Simulation summary

ordered Mg$_{0.5}$Cd$_{0.5}$O (Cm) was studied in HSE, where its computed direct gap E$_{g}$^dir equals 2.42 eV and its computed band gap including spin-orbit coupling equals 2.42 eV.
Within HSE, Cs3Cu2CdCl9 (P-3m1) is found to have a computed direct gap E$_{g}$^dir of 0.84 eV.
SrCdP$_{2}$O$_{7}$ (P2$_{1}$/c) was studied in r²SCAN, where its computed direct gap E$_{g}$^dir equals 4.51 eV.
Within HSE, Rb$_{2}$NaAsBr$_{6}$ (P2$_{1}$/c) is found to have a computed direct gap E$_{g}$^dir of 3.64 eV and a computed band gap including spin-orbit coupling of 3.37 eV.